When scandium oxysulfide (Sc2O2S) (I4/mmm) is calculated with DFT (PBE), the calculated band gap is 1.74 eV.